With OFR2, we obtain for TaAl (space group P4/nmm, #129) a near-Fermi-level density of states (DOS, window half-width ≈ 0.2 eV) of 0.613 states/eV per atom and a mean carrier speed at the Fermi energy of 4.823 10⁵ m/s.
With r2SCAN, we obtain for AlScZr2 (space group Pmm2, #25) a near-Fermi-level density of states (DOS, window half-width ≈ 0.2 eV) of 1.202 states/eV per atom, a mean carrier speed at the Fermi energy of 2.354 10⁵ m/s, an intraband plasma frequency ω_p (isotropic average) of 3.489 eV and a direction-averaged ρλ of 11.26 10⁻¹⁶ Ω m².
With BEEF-vdW, we obtain for TiPdZnIn (space group F-43m) an enthalpy of formation of -0.29 eV/atom.
Calculations on InGa5ScSb7 (space group R3m) with rev-vdW-DF2 yield a calculated energy gap of 0.00 eV.
With PBEsol, we obtain for BaMg2AuAg (space group Fmm2) a volume per atom of 25.0 Å3/atom.
Calculations on MoPt2 (space group Immm, #71) (ε_biax = -1.6% in the (100) plane) with r²SCAN+SOC yield a near-Fermi-level density of states (DOS, window half-width ≈ 0.2 eV) of 0.597 states/eV per atom, a mean carrier speed at the Fermi energy of 5.108 10⁵ m/s, an elastic strain energy of 13.80 meV per atom and a mean biaxial stress (tension positive) of -9.289 GPa.
Calculations on SrMgPdSnGe (space group C2221, #20) with optB86b-vdW yield an enthalpy of formation of -0.60 eV/atom.
With PBEsol, we obtain for CdHfZn (space group I4mm, #107) a bulk modulus K of 100 GPa.